DFT results

formula; system; theory; In-O distance (bond to the leaving group) [Å]; magnitude of the imaginary frequency [cm-1]
the second transition state in the aqueous cleavage of the In-O bond of In(OH)2(H2O)-OSi(OH)3 (a cluster model of a silicate of In) by HF with H3O⁺; "3 further explicit waters, etchant at 1 mol/L, its parts already together, a path on which the metal first binds the new group; at this point: 2 H transfers"; B3LYP-D4/C-PCM; 2.196; 831